Compound; Symmetry; Case; Method; Result
ZnInNO(010) surface; Pmc2₁; t_film = 17.4 Å; PET-OMat-S (machine-learned potential); surface energy 1.43 J/m2
AlIn2B3P3Sb3; P31m; -; HSE06; "shear modulus (Hill average) 56.85 GPa; Young's modulus (Hill average) 139.4 GPa; energy of mixing from InBPSb and AlBPSb in the P3m1 structure -5.121 meV/atom; Poisson's ratio (Hill average) 0.226; Vickers hardness (empirical estimate) 8.585 GPa; longitudinal speed of sound in a polycrystal 5.685 km/s"
Y₃RhAgPdGa₃; P6̄; -; r²SCAN; computed band gap 0.00 eV
Co₃Al; P6̄m2; -; PBEsol; net magnetic moment 0.98 μB/atom